DFT results

Task: estimate the r2SCAN+rVV10 result for C$_{18}$H$_{10}$O$_4$ (P-1).
Answer: mean Bader atomic volume of carbon 9.9 Å^3, mean Bader atomic volume of hydrogen 6.4 Å^3 and mean Bader atomic volume of oxygen 16.5 Å^3

Task: estimate the DFT-r2SCAN result for EuAl$_4$S$_7$ (Pmn2$_1$).
Answer: mean Bader atomic volume of europium 25.1 Å^3, mean Bader atomic volume of aluminum 5.1 Å^3 and mean Bader atomic volume of sulfur 33.3 Å^3

Task: estimate the DFT-r2SCAN result for SrCaPdO$_3$ (C2/m).
Answer: mean Bader atomic volume of strontium 16.0 Å^3, mean Bader atomic volume of calcium 11.9 Å^3, mean Bader atomic volume of palladium 15.9 Å^3 and mean Bader atomic volume of oxygen 13.6 Å^3

Task: estimate the DFT-r2SCAN result for W2Ni21B6 (Fm-3m).
Answer: mean Bader atomic volume of tungsten 14.2 Å^3, mean Bader atomic volume of nickel 10.0 Å^3 and mean Bader atomic volume of boron 7.0 Å^3